Computed values

| Formula | Space group | Case | Method | Effective PO phonon energy ħω_PO [meV] | Longitudinal elastic constant cl (input to AMSET) [GPa] |
|---|---|---|---|---|---|
| Sr5Au2O8 | I4/mmm | temperature: 300, carriers: electrons, doping: 19 | r2SCAN | 40 | 156 |